crystal	symmetry	case	theory	remark	result
Sr₂TiNbO₆	P4/mmm	biaxially strained by -3% in the (001) plane, cell otherwise fixed	r2SCAN+rVV10	doubtful: the k-mesh, or the interpolation on it, may be too coarse	density of states within about 0.2 eV of the Fermi level 0.185 states/eV per atom
BiTaSe₄	-	2D sheet, uniaxial strain ε_yy = +1%, y in-plane and ⊥ shortest lattice vector	optB88-vdW	-	density of states within about 0.2 eV of the Fermi level 0.281 states/eV per atom; energy relative to the unstrained cell 0.747 meV/atom; uniaxial stress, positive in tension 0.561 N/m